| Crystal | Symmetry | Case | Theory | Remark | Na–Ge bond-stretching force constant (closest Ge atom among the neighbours of Na and of its original site) [eV/Å²] | Na–Ge stretching force constant for the 2nd nearest Ge atom among the neighbors of Na and of its initial site [eV/Å²] | Longitudinal spring constant between sodium and its 3rd through 4th nearest germanium atoms among the neighbors of its relaxed and initial positions [eV/Å²] | Longitudinal spring constant between sodium and its 5th through 6th nearest germanium atoms among the neighbors of its relaxed and initial positions [eV/Å²] | Na–Ge stretching force constant for the 7th nearest Ge among the neighbors of Na and of its initial site [eV/Å²] |
|---|---|---|---|---|---|---|---|---|---|
| diamond-cubic Ge | Fd-3m | Na on Ge's site, charge -3, Na relaxed off the site, like an interstitial beside a vacancy | hybrid DFT (HSE06) | from a small supercell, whose images affect the defect strongly; rough, as an atom is too loosely held to be harmonic | 2.6 | 2.9 | 2.5 | 0.7 | 0.6 |